Calculated properties

## Ag<sub>2</sub>LiAsSe<sub>4</sub> (I-4)
r2SCAN+D3(BJ) results
remark: doubtful: it includes the strain energy of another functional's geometry
ΔE<sub>f</sub>: -0.33 eV/atom

## Cu<sub>3</sub>In (Pm-3m)
M06-SX results
mean density of states in a window of roughly ±0.2 eV centred on E<sub>F</sub>: 0.204 states/eV per atom
mean carrier speed at the Fermi energy: 15.94 10⁵ m/s

## Fe<sub>2</sub>Ni<sub>3</sub>Ag (P4/mmm)
DFT (r2SCAN) results
remark: doubtful: it relaxed to a cell whose proportions differ from the given one's by over 8%
transverse elastic wave velocity in the polycrystal: 2.387 km s⁻¹
Debye temperature from elastic wave velocities: 347.0 K

## PbCd3Se2Te2 (Amm2)
hybrid DFT (HSE06) results
calculated E<sub>g</sub>^dir: 2.047 eV